## Cs₂NH₅ (space group #8)
HSE06 results
computed E_gap: 3.9 eV

## Y5Si2Bi (space group I4/mcm)
r²SCAN results
plasma energy: 1.85 eV
vF,rms: 2.28 ×10⁵ m/s
resistivity–mean free path product (ρλ): 35.4 ×10⁻¹⁶ Ω m²
ħω_p,min: 1.74 eV
plasma frequency along the direction where it is highest: 2.06 eV
ρ × λ (best axis): 29.2 ×10⁻¹⁶ Ω m²

## Au₅Ni (space group #12)
r²SCAN results
remark: metallic, and in good metals electrons carry most of the heat
Pugh's ratio B/G: 6.61
longitudinal wave speed cL: 3.24 km/s
transverse speed of sound: 1.15 km/s
average sound velocity: 1.31 km/s
characteristic Debye temperature Θ: 153 K
minimum lattice contribution to the thermal conductivity: 0.48 W/m·K

## WB₄ (space group #194)
r²SCAN results
W 5d PDOS per atom integrated over occupied states: 4.9
centroid of the occupied W 5d PDOS (EF = 0): -3.75 eV
B 2p PDOS per atom integrated over occupied states: 2.4
centroid of the occupied B 2p PDOS (EF = 0): -6.11 eV

## Cm₂O₂S (space group #164)
r²SCAN results
energy separation to the next valence band of the same spin: 0.00 eV

## C₁₈H₁₂CuN₆S₄ (space group #2)
r²SCAN+rVV10 results
μ_Cu: 0.41 μB

## MoNbSnO₆ (space group #102)
r²SCAN+U results
average volume of tin atoms by Bader partitioning: 9.9 Å^3
average volume of niobium atoms by Bader partitioning: 9.0 Å^3
average volume of molybdenum atoms by Bader partitioning: 12.5 Å^3
average volume of oxygen atoms by Bader partitioning: 12.9 Å^3

## Pa2ScB6C3 (space group P6/mmm)
r²SCAN results
average volume of protactinium atoms by Bader partitioning: 17.8 Å^3
average volume of scandium atoms by Bader partitioning: 9.4 Å^3
average volume of boron atoms by Bader partitioning: 7.6 Å^3
average volume of carbon atoms by Bader partitioning: 12.4 Å^3

## Ca8Pt2Bi (space group C2/m)
r²SCAN results
avg. Bader charge (Ca): 1.18 e
avg. Bader charge (Pt): -3.53 e
avg. Bader charge (Bi): -2.38 e

## K2NaIrF6 (space group I4/m)
r²SCAN results
n-type DOS effective mass: 2.7 m₀
effective density of states in the conduction band at 300 K: 1.1e+20 cm⁻³
CB1–CB2 separation: 0.34 eV
effective mass of a hole (m*h): 14 m₀
m*_DOS,h: 31 m₀
300 K effective density of valence-band states NV: 4.2e+21 cm⁻³

## Ag₆Sc₅Ca (space group #71)
r²SCAN results
dNN(Sc–Ag): 2.89 angstrom
dNN(Ca–Ag): 3.08 angstrom

## NbSiO₄ (space group #141)
HSE06 results
maximum absolute local magnetic moment on Nb (atomic-sphere integration): 0.56 μB